Computed values

## cubic NaAu3TiTe4 (sodium gold titanium telluride) (P-43m)
r²SCAN results
formation energy: -0.48 eV per atom

## monoclinic Al3GaN3As (Cm), under an applied pressure of 2 GPa
MVS results
density of states within about 0.2 eV of the Fermi level: 0.051 states/eV per atom

## trigonal SnSi7 (tin silicide) (P3m1)
r²SCAN results
lattice constant a: 3.925 Å
lattice constant c: 13.05 Å
density: 3.007 g/cm³
mean distance to the nearest neighbour: 2.388 Å
shortest distance from Sn to its first shell of neighbours: 2.500 Å
longest distance from Sn to its first shell of neighbours: 2.597 Å

## tetragonal LuScTi4Co6 intermetallic (I4/mmm)
r²SCAN results
remark: without LO-TO splitting
highest zone-center phonon frequency: 321 cm⁻¹